DFT results

HSE06 on r2SCAN geometries predicts that a Zn atom (bonded to 4 O; to 5 O without the defect; 3.69 Å from the defect) at interstitial H (charge +1; as a hydroxyl; nearest metals In at 2.4 Å, In at 2.6 Å, Ga at 2.9 Å, Ga at 3.0 Å and Zn at 3.2 Å) in InGaZnO4 (amorphous, low density, 5.24 g/cm³) (remark: such values missed their lab check; a learned potential made the glass) has a ⁶⁷Zn quadrupolar coupling constant C_Q of 15.5 MHz.
LAK on r2SCAN geometries predicts that a Zn atom (bonded to 4 O; 2.63 Å from the defect) at interstitial H (charge -1; as H on metal; nearest metals Ga at 1.6 Å, Ga at 2.3 Å, Zn at 2.6 Å, Zn at 3.1 Å and Zn at 3.3 Å) in a-InGaZnO (In:Ga:Zn = 1:3:6) (remark: such values missed their lab check; a learned potential made the glass; usually not the lowest form at this charge) has a ⁶⁷Zn quadrupolar coupling constant C_Q of -17.4 MHz.
LAK on r2SCAN geometries predicts that a Zn atom (bonded to 5 O; 3.12 Å from the defect) at interstitial H (charge -1; as H on metal; nearest metals Zn at 1.6 Å, In at 2.1 Å, Zn at 2.6 Å, Zn at 2.7 Å and Zn at 3.1 Å) in a-InGaZnO (In:Ga:Zn = 3:1:2) (remark: such values missed their lab check; a learned potential made the glass; usually not the lowest form at this charge) has a ⁶⁷Zn quadrupolar coupling constant C_Q of -20.6 MHz.
HSE06 on r2SCAN geometries gives a Zn atom (bonded to 4 O at 1.88 to 1.99 Å) in amorphous In-Ga-Zn oxide (In:Ga:Zn = 1:1:2) (defect-free, quenched sample 6) (remark: such values missed their lab check; a learned potential made the glass; the sign means little, as η is near 1) a ⁶⁷Zn quadrupolar coupling constant C_Q of -20.4 MHz.
r2SCAN with semicore states predicts that a Zn atom (bonded to 4 O at 1.87 to 2.09 Å) in a-InGaZnO (In:Ga:Zn = 4:1:1) (pristine structure from quench run 4) (remark: such values missed their lab check; a learned potential made the glass) has a ⁶⁷Zn quadrupolar coupling constant C_Q of 34.6 MHz.
HSE06 on r2SCAN geometries predicts that a Zn atom (bonded to 4 O at 1.90 to 2.09 Å) in amorphous In-Ga-Zn oxide (In:Ga:Zn = 2:3:1) (defect-free, quenched sample 1) (remark: such values missed their lab check; a learned potential made the glass) has a ⁶⁷Zn quadrupolar coupling constant C_Q of 26.1 MHz.
r²SCAN gives a Zn atom (bonded to 4 O at 1.89 to 2.06 Å) in amorphous In-Zn oxide (In:Zn = 1:3) (defect-free, quenched sample 1) (remark: such values missed their lab check; a learned potential made the glass) a ⁶⁷Zn quadrupolar coupling constant C_Q of 34.1 MHz and a η (EFG) of 0.56.
LAK on r2SCAN geometries gives a Zn atom (bonded to 4 O; 3.17 Å from the defect) at an O vacancy holding one H (charge -1; as H on metal; the missing O was bonded to 4 Zn; nearest metals Zn at 1.1 Å, Zn at 1.6 Å, Zn at 2.2 Å, Zn at 3.2 Å and Zn at 3.3 Å) in a-InGaZnO (In:Ga:Zn = 1:1:4) (remark: such values missed their lab check; a learned potential made the glass; metals trap two of the electrons, and in HSE06 such forms are almost never as stable as charge +1; includes a lasting rearrangement of the glass) a ⁶⁷Zn quadrupolar coupling constant C_Q of 36.2 MHz.